First-principles data

Formula & Symmetry & Theory & Conduction-band effective mass [m₀] \\
\hline
Cu2InGaO4 & P-3m1 & rSCAN & 0.46 \\